Computed values

When bis(ethylcyclopentadienyl)ruthenium adsorbed on a full inhibitor layer of HCOOH (bound by HCOOH + OH* → CHO2* + H2O; 1.4 per nm²) on methylated amorphous SiO2 (a model of SiOCH), with 2.8 Si-CH3 and 1.4 OH per nm² (1.45 nm² cell) is calculated with transition-state theory on ωB97M-V//r²SCAN+rVV10 (remark: not checked against measurements; one patch of a glass that a learned potential made; the slab may have a lower form; with estimated vibrations), the Arrhenius E_des for intact molecular desorption at 250 °C is 0.65 eV, the log10 of the rate coefficient for molecular desorption in s⁻¹ at 150 °C is 10.4, the log10 of the rate coefficient for molecular desorption in s⁻¹ at 250 °C is 11.9 and the log10 of the rate coefficient for molecular desorption in s⁻¹ at 350 °C is 12.9.